## the reaction MoOCl2* → MoOCl* + Cl* on Mo(111)
rev-vdW-DF2 results
remark: this method missed its lab check
activation energy (Ea) relative to the adsorbed reactant state: 0.28 eV

## the reaction CH3C(CH2)(CH3)NH2* → CH3C(CH)(CH3)NH2* + H* on Ru(0001)
rev-vdW-DF2 results
remark: this method missed its lab check
activation energy (Ea) relative to the adsorbed reactant state: 0.34 eV